Calculated properties

We ran r2SCAN on tetragonal Au2 Ca1 Mg1 (110) [P4/mmm] (thickness t = 7.2 Å) (remark: doubtful) and found that its density of states within about 0.2 eV of the Fermi level is 0.556 states/eV per atom.